[r2SCAN+rVV10] Fe2AlGe [Pm-3m, no. 221], substitutional Ga on the Ge site (site 1 of 2), substitution level 1/8 (remark: doubtful: the cells may be in different spin or electronic states, so their differences needn't come from the stated change): D(E) averaged from about 0.4 eV below to about 0.4 eV above E_F = 0.523 states/eV per atom
[r2SCAN meta-GGA] LaCo2P2 [P4/nmm, no. 129]: cell volume per atom = 15.1 A^3/atom
[HISS] Mg6CuZn [I4/mmm, no. 139], (100) face, 4.4 Å thick (remark: doubtful): work function φ = 3.60 eV
[r2SCAN+D3(BJ)] Sc6In2O [Fm-3m], (111) surface, 5.1 Å film: theoretical electronic band gap = 0.00 eV
[GGA-PBEsol] TbAg2Si2 [I4/mmm]: D(E) averaged from about 0.4 eV below to about 0.4 eV above E_F = 1.464 states/eV per atom, DOS spin polarization near E_F = -83.68 %, maximum site-projected spin moment = 5.835 μ_B
[DFT-LDA] InGa2P3 [P2], neutral Ga vacancy (site 2 of 3), 24-atom cell, from the pure elements (remark: doubtful: it includes the strain energy of another functional's geometry): formation energy = 4.18 eV
[PET-OMat-S (machine-learned potential)] La6InSn2 [P-62m], (10-10) surface, 15.0 Å film: surface energy per unit area = 0.69 J/m^2
[HSE03+SOC] Ca3AlO [Pm-3m, no. 221], substitutional Na on the Ca site, substitution level 1/24: D(E) averaged from about 0.4 eV below to about 0.4 eV above E_F = 0.452 states/eV per atom